[DFT (PBEsol)] HfTiGe (space group P31m), substitutional Mo impurity at the Hf site, 1 in 9: average DOS within approximately ±0.4 eV of the Fermi level = 0.537 states/eV per atom
[SCAN] Hf2NbCN2 (space group I4mm), Ta substituting for Hf (next to 4 C and 2 N), 1 in 10: average DOS within approximately ±0.4 eV of the Fermi level = 0.294 states/eV per atom